DFT results

Calculations on interstitial iridium in 4H-SiC (4H polytype, charge 0, spin 1/2, about C1 symmetry, nucleus: C with 3 Si at 1.77 to 2.08 Å and 1 Ir at 1.93 Å, with the most spin) with PBEsol on HSE06 geometries yield an isotropic ¹³C hyperfine coupling constant of 37.0 MHz, an anisotropic ¹³C HFC A_aniso (A∥ = A_iso + 2A_aniso) of 27.3 MHz and an atomic spin population (Voronoi partitioning) of 0.301 electrons.

Calculations on the complex formed by a nitrogen atom occupying an arsenic lattice site and a vacancy on the gallium sublattice in GaAs (ground-state structure at each charge state q) with r²SCAN (remark: the spin is unsure) yield a ΔV_rel (q = -1, EF = EV) of -31.3 Å3, a relaxation volume in charge state -1 with the Fermi level at the conduction band minimum of -49.0 Å3, a dE_f/dε_∥ ((001) biaxial strain, tension positive, charge state -1, EF = E_VBM) of 162 meV/%, a lowest slope of formation energy vs. tensile strain among defect orientations, uniaxial stress along [110], charge -1, Fermi level at the valence band maximum of 29 meV/% and a max. dE_f/dε over orientations (uniaxial stress ∥ [110], tensile ε > 0, q = -1, EF = E_VBM) of 131 meV/%.

With r2SCAN+rVV10, we obtain for a lone Zn ad-atom directly on TiC(100), with no layer in between (remark: this method missed its lab check on barriers) an Ed (hopping, easiest direction) of 0.064 eV.

With PBEsol ΔSCF on r2SCAN geometries, we obtain for the complex formed by an arsenic atom occupying a nitrogen lattice site and a cadmium atom occupying a gallium lattice site in GaN (charge +1, atom: Ga with 3 N at 1.91 to 1.95 Å and 1 As at 2.30 Å, 2.3 Å from the defect) (remark: such values missed their lab check, which had only other elements; less sure, as charge may have moved towards the hole) a Ga 2p XPS chemical shift relative to the defect-free host of 0.43 eV.

With detailed balance with unit sticking on r2SCAN+rVV10//rev-vdW-DF2, we obtain for Zr(N(CH3)2)3Cp adsorbed on Al-terminated D023-ZrAl3(110) (remark: the same calculation in rev-vdW-DF2 missed its lab check on binding energies) a desorption rate constant at 200 °C, log10(k/s⁻¹) of 2.9, a desorption rate constant at 300 °C, log10(k/s⁻¹) of 6.1 and a desorption rate constant at 400 °C, log10(k/s⁻¹) of 8.3.

With harmonic transition-state theory on optB88-vdW//rev-vdW-DF2, we obtain for SiH3N(CH3)2* → SiH2N(CH3)2* + H* on Ru/Si-terminated CsCl-type RuSi(110) with 12.3 F/nm² preadsorbed (slab cell with a surface area of 0.97 nm²) (remark: the same calculation in rev-vdW-DF2 missed its lab check on clean surfaces' barriers; the surface itself rearranges; the layer rearranges into a lower form than its reference; an adsorbed state may be short-lived; it may split as it lands; the layer has a lower arrangement that the search missed; counts from the reactant's rearranged layer; may include a further rebuilding of the surface; may be too fast, as any rise to the separated fragments isn't counted) a log10 of the forward rate coefficient in s⁻¹ at 200 °C of 8.3, a log10 of the forward rate coefficient in s⁻¹ at 300 °C of 9.2 and a log10 of the forward rate coefficient in s⁻¹ at 400 °C of 9.8.

With ωB97M-V//ωB97X-D3(BJ), we obtain for the gas-phase dissociative electron attachment e⁻ + AsH(NEt2)2 → AsH(NEt2)⁻ + NEt2 (remark: not checked against measurements) a thermochemical reaction threshold ΔE(0 K) of 1.27 eV.

With rev-vdW-DF2//r2SCAN+rVV10, we obtain for the reaction 1/2 O2(g) → O(surface) on initially adsorbate-free p(2×2) buckled-dimer Si0.5Ge0.5(100), bearing 1.6 adsorbed O atoms per nm² (1.23 nm² slab cell) (remark: r2SCAN+rVV10 missed its lab check on metals; a rebuilt layer, which a real surface needn't reach; one random arrangement of the alloy) a mean differential reaction energy over the range from zero to this coverage of -3.70 eV and an average reaction energy from 0.8 per nm² to this coverage of -3.73 eV.

With LAK on r2SCAN geometries, we obtain for an O atom (bonded to 4 In; 3.97 Å from the defect) at interstitial H (charge +1; as a hydroxyl; nearest metals Ga at 2.5 Å, In at 2.7 Å, In at 2.8 Å, Ga at 3.1 Å and In at 3.1 Å) in amorphous indium gallium oxide with an atomic In:Ga ratio of 2:1 (remark: such values missed their lab check; a learned potential made the glass; includes a lasting rearrangement of the glass) a ¹⁷O quadrupolar coupling constant C_Q of -3.46 MHz.

With PBEsol on HSE06 geometries, we obtain for a calcium atom occupying a tin lattice site in rutile SnO2 (charge +1, spin 3/2, about Cs symmetry, nucleus: Sn with 6 O at 2.00 to 2.13 Å, 2.13 Å from the atom with the most spin) (remark: the ground state is unsure; not a gapped ground state in this method) an atomic spin population (Voronoi partitioning) of -0.006 electrons.

With r²SCAN, we obtain for the oxygen vacancy with an added nitrogen atom near the interface of Al2O3 deposited on GaN(0001) (1.1 Å into amorphous Al2O3 from interface 2 (N face, (000-1), of GaN)) (remark: one site in one model; the defect moves or rebonds away from this site; not checked against measurements) a binding energy of N relative to a free N atom (positive if bound), charge state 0 before and after binding of 6.13 eV, a binding energy of N relative to a free N atom (positive if bound), charge state -1 before and after binding of 7.80 eV, a N removal energy referenced to the free atom at EF = (Ec + Ev)/2 of GaN (positive if bound) of 6.13 eV and an Eb vs. free N atom (EF = Ec of GaN, > 0 if bound) of 7.08 eV.

With LC-ωPBE-D3(BJ)/SMD//B3LYP-D4, we obtain for the reaction of HCl with Cd(OH)(SeH)(H2O)2 in water to give CdCl(OH)(H2O)2 and SeH2 (undissociated species, c = 1 mol/L, pure H2O as implicit solvent only) (remark: checked against only a few measurements) a ΔrG(25 °C) of -27.0 kJ mol⁻¹.

Calculations on the complex formed by a carbon atom occupying an oxygen lattice site and a lanthanum atom occupying a zirconium lattice site in HfZrO4 [Pc] (polar orthorhombic phase, Hf and Zr in alternate (001) planes, charge 0, spin 1/2, on the O site with 1 Hf and 2 Zr at a mean 2.11 Å, about C1 symmetry, nucleus: O with 2 Zr at 2.00 to 2.20 Å and 1 Hf at 2.10 Å, 2.85 Å from the atom with the most spin) with HSE yield an isotropic part of the ¹⁷O hyperfine tensor of -9.53 MHz, an electron–nuclear dipolar coupling constant T for ¹⁷O (A∥ = A_iso + 2T) of -3.32 MHz, a ¹⁷O quadrupole coupling constant of 0.98 MHz, a ηQ of 0.79, an atomic spin population (Voronoi partitioning) of 0.026 electrons and a s-projected spin magnetization within the atom's PAW sphere of 0.001 electrons.

Calculations on HCOOH on Ru(0001) with 1.3 cod nm⁻² preadsorbed (1.59 nm² cell, cod: 1,5-cyclooctadiene) with rev-vdW-DF2 (remark: this method missed its lab check on clean surfaces) yield an energy of adsorption (negative = exothermic) of -0.72 eV.

Calculations on Cr on Ga's site in beta-Ga2O3 [C2/m] (octahedral Ga site, charge +1, 2 unpaired electrons, no free-carrier scattering, 1e20 defects/cm³) with HSE06 (partly with r2SCAN force constants) + T-matrix and Boltzmann transport (remark: the same calculation in r2SCAN missed its lab check on dopants that give free carriers; leaves out scattering by the defect's spin or reorientation; the change in the bonds probably reaches beyond the atoms calculated) yield a mean phonon-defect scattering rate τ⁻¹ at 1.5 THz from the mass perturbation VM alone of 0.027 ns⁻¹, a mean phonon-defect scattering rate τ⁻¹ at 2 THz from the mass perturbation VM alone of 0.098 ns⁻¹, a mean phonon-defect scattering rate τ⁻¹ at 3 THz from the mass perturbation VM alone of 0.50 ns⁻¹, a mean phonon-defect scattering rate τ⁻¹ at 4 THz from the mass perturbation VM alone of 4.1 ns⁻¹ and a mean phonon-defect scattering rate τ⁻¹ at 6 THz from the mass perturbation VM alone of 8.4 ns⁻¹.

With r²SCAN, we obtain for the complex formed by a magnesium atom occupying a gallium lattice site and interstitial hydrogen in GaP (charge 0, Cs symmetry, atom: the defect's Mg, with 1 H and 3 P as neighbours) (remark: the cell may be too small) an on-site IFC along the stiffest principal axis (rest of the lattice fixed) of 11.8 eV/Å², a second-largest eigenvalue of the single-atom Hessian (all other atoms frozen) of 10.6 eV/Å² and an on-site force constant along the softest direction (all other atoms fixed) of 3.15 eV/Å².

Calculations on In solute at a Σ7 (111) twist boundary in fcc Cu (substituted for the most compressed Cu atom, one solute atom per 1.16 nm² of grain boundary) with r²SCAN (remark: this method missed its lab check) yield an energy of the segregated solute minus that of the solute on a substitutional site in bulk Cu of -0.01 eV.

With RPBE on r2SCAN geometries, we obtain for Mo on Al's site in ScAl [Pm-3m] (rich limits set by the pure elements or spontaneous vacancies, ignoring other compounds) (remark: not checked against measurements) a defect formation energy of dissolved Mo, Sc-rich chemical potentials, bulk Mo reference of -0.78 eV and a defect formation energy of dissolved Mo, Al-rich chemical potentials, bulk Mo reference of 0.08 eV.

Calculations on the reactant complex of the gas-phase protolysis Al(C2H5)2(CH3O) + CH3OH → Al(C2H5)(CH3O)2 + C2H6 (singlet) with PW6B95-D3(BJ)//ωB97X-D3(BJ) (remark: not checked against measurements) yield a H(298 K) − ΣH(free reactants, 298 K) of -81.1 kJ mol⁻¹.

With r2SCAN ΔSCF on r2SCAN+rVV10 geometries, we obtain for a surface Ge atom (bonded to 3 Ge, and to Cl of the adsorbate; 0.6 Å below the adsorbate-free surface's top heavy atom) beside intact adsorbed ZrCl4 on bare Ge(100), with buckled dimers (p(2×2)) (coverage 0.78 per nm²) (remark: its lab check passed, but had no case like this; a 3p hole stands in for the 3d one) an EB(Ge 3d5/2) (adsorbate-free surface E_vac = 0, calibrated to one experimental line) of 34.26 eV, a Ge 3d5/2 binding energy shift relative to the substrate peak of 0.46 eV, an initial-state term of ΔEB(Ge 3d5/2) relative to the substrate line of 0.40 eV and a final-state contribution to the Ge 3d5/2 core-level shift relative to the substrate peak of 0.06 eV.

With LAK on r2SCAN geometries, we obtain for an In atom (bonded to 6 O; 3.85 Å from the defect) at an O vacancy holding one H (charge -1; as H on metal; the missing O was bonded to 4 In; nearest metals In at 2.2 Å, In at 2.3 Å, In at 2.5 Å, In at 2.6 Å and Ga at 3.5 Å) in amorphous mixed oxide of indium, gallium and zinc in the atomic proportions 3:1:1 (remark: such values missed their lab check, which had only other elements; a learned potential made the glass; it may ionize in a larger cell; metals trap two of the electrons, and in HSE06 such forms are almost never as stable as charge +1; the sign means little, as η is near 1) a ¹¹⁵In quadrupolar coupling constant C_Q of 195 MHz.

Calculations on the reaction SiH2I2* → SiH2I* + I* on Si-terminated IrSi(011) (axes b < a < c) precovered with 4.4 PF3 per nm² (1.57 nm² cell) with rev-vdW-DF2 (remark: not checked against measurements; an adsorbed state may be short-lived) yield a reaction energy with each species adsorbed separately of -0.23 eV.

With PBEsol on r2SCAN+rVV10 geometries, we obtain for a free-standing (101) film of 6 cation layers cut from anatase (I41/amd) TiO2 (2×1 cell, bare, doped with 1 Y for Ti and 1 interstitial H per 39 Å² cell, dopants in the outermost cation layer) (remark: the same calculation in r2SCAN+rVV10 missed its lab check) an E_seg (vs. film center, negative = favorable) of -0.610 eV per Y.

With r²SCAN, we obtain for a freestanding (100) thin film (t = 1.06 nm) of cubic TiN [Fm-3m] (thickness: 5 atomic layers, adsorbate: F (ordered, top side only), coverage: 5.6 atoms/nm²) (remark: this method missed its lab check on elements' work functions) an average work function of the top and bottom surfaces of 4.17 eV.

With optB88-vdW on rev-vdW-DF2 geometries, we obtain for an ordered monolayer of the sulfonic acid C6H6O3S (R-SO3H → RSO3* + H*, R = phenyl, H* on a surface anion) on clean wz-ZnO(10-10) surface (2.98 × 10¹⁴ molecules/cm², 1 per cell) (remark: this kind of calculation missed its lab check; such changes were mostly too negative) a change in work function after coating, taken as the vacuum-level step with band bending neglected of -0.74 eV.

Calculations on gaseous Y(C12H22NO2)3 (C12H22NO2 has SMILES CCC(C=C([O-])C(C)(C)C)=NCCOC) (from the crystal structure (P21/c, Z = 4, primitive cell), Er-analogue packing assumed (hypothetical)) with rev-vdW-DF2 yield a molecular dipole moment of 3.86 D, a mean distance between bonded yttrium and oxygen atoms of 2.291 angstrom and a mean distance between bonded yttrium and nitrogen atoms of 2.481 angstrom.

Calculations on an AbbA BccB-stacked parallel GaS bilayer (anion sites in capitals, lowest plane first, at a biaxial strain of -4%) with DFT-LDA (remark: not checked against measurements) yield a spacing of the atomic planes bounding the van der Waals gap of 3.080 angstrom, an electrostatic potential of the top vacuum region relative to the bottom one of -23.0 mV, a rigid-layer shear mode frequency of 15.2 cm^-1, a wavenumber of the rigid-layer breathing mode of 28.3 cm^-1 and a change in average atomic-site electrostatic potential from the bottom layer to the top layer of -22.6 mV.

Calculations on one impact of a neutral 25 eV Ar atom on fluorinated monoclinic HfO2(-111) surface with 18.3 F atoms per nm² (impact at θi = 55°, aimed 1.85 Å off F lying 1.2 Å above the top and 0.91 Å off F lying 0.9 Å above the top, slab held at 0 K, depths counted downward from the highest host atom, negative above it) with r2SCAN molecular dynamics (remark: the total energy wasn't well conserved; one trajectory, not a mean) yield a projectile KE after 1.2 fs of 25.00 eV, a projectile KE after 7.1 fs of 24.99 eV, a projectile KE after 13 fs of 24.98 eV, a projectile KE after 18.9 fs of 24.96 eV, a projectile KE after 24.8 fs of 24.82 eV and a projectile KE after 30.8 fs of 24.14 eV.

Calculations on a Si atom (bonded to 4 Cl, and to O of the surface) of intact adsorbed SiCl4 on (3OH + H2O)/AlN(0001) with one adsorbate on each top-layer Al (at a coverage of 1.00/nm²) with r2SCAN ΔSCF on r2SCAN+rVV10 geometries (remark: its lab check passed, but had no case like this; the slab has an unscreened polarization field; the surface is metastable, as it has a lower form; partly dissociated, with a bond stretched by over 18%; the slab's own field lowers the top's lines by roughly 0.55 eV against the substrate's; a bond of the surface opens) yield an EB(Si 2p3/2) (adsorbate-free surface E_vac = 0, calibrated to one experimental line) of 108.00 eV.

With r2SCAN+rVV10, we obtain for the band of the torsion of OH bonded to Si (mixed with the torsion of NH2 bonded to N; 3 modes per cell) at the reacting site after the step O-MoCl4* + N2H4 → O-MoCl3(NHNH2)* + HCl (earlier: MoCl5 binds at O-H and loses Cl as HCl) on α-cristobalite SiO2(101) with 4.9 single silanols per nm² (1.6 nm² cell) (remark: such values missed their lab check in r2SCAN+rVV10; the product may have lower forms; less sure, as it couples to atoms that were held) a harmonic vibrational frequency of the band's lowest mode of 530 cm^-1 and a highest harmonic frequency in the band of 545 cm^-1.

Calculations on an m-HfO2 (001) slab in vacuum (P21/c, 6 cation layers) (2×1 lateral cell (53 Å²), no adsorbates, 1 substitutional Y at Hf sites and 1 H_i, dopants in the film centre) with LDA on r2SCAN+rVV10 geometries (remark: not checked against measurements) yield a solution energy, taking up bixbyite Y2O3 and H2O and giving off monoclinic HfO2 of -0.107 eV per Y and an absolute change in vacuum-level offset upon doping of 0.24 eV.

Calculations on the product complex of the gas-phase protolysis Rh(CH2CHCHCH2)Cp + HCl → Rh(CH2CHCHCH2)Cl + CpH (multiplicity = 1) with ωB97X-D3(BJ) yield a Rh-C internuclear distance for the bond broken in going from reactants to products of 2.14 angstrom, a Mayer bond order (MBO) of the Rh–C bond cleaved during the reaction of 2.25, a H-Cl internuclear distance for the bond broken in going from reactants to products of 2.56 angstrom, a Mayer bond order (MBO) of the H–Cl bond cleaved during the reaction of 0.02, a separation of the rhodium and chlorine atoms between which the reaction forms a bond of 2.41 angstrom and a Mayer bond index of the Rh-Cl bond that the reaction creates of 0.74.